Task: estimate the PBE+D3(BJ) result for trigonal ordered HfSe1.4Te0.6 [P3m1] (+2.25% shear strain between [11-20] and [0001]).
Answer: nearest-neighbor distance averaged over all atoms 2.706 Å, shortest Hf–neighbor distance in the first coordination shell 2.650 Å and maximum first-shell Hf–neighbour separation r_max 2.881 Å

Task: estimate the PBE+D3(BJ) result for tetragonal ordered CsCl0.5Br0.5 [P4/mmm] (+1.2% biaxial strain in the (001) plane).
Answer: lowest q = 0 optical phonon frequency ν_opt (minus sign if imaginary) 35.17 cm^-1

Task: estimate the PBEsol result for cubic HoAs [Fm-3m] (+3% biaxial strain in the (110) plane) (remark: not the ground state; doubtful: the cells may be in different spin or electronic states, so their differences needn't come from the stated change).
Answer: net spin moment 1.92 μB per atom

Q: What does WC give for Hf2WMo3N6 [P3m1] (at 4.5 GPa)?
A: The density of electronic states g(E) within roughly 0.4 eV on either side of the Fermi level is 0.393 states/eV per atom.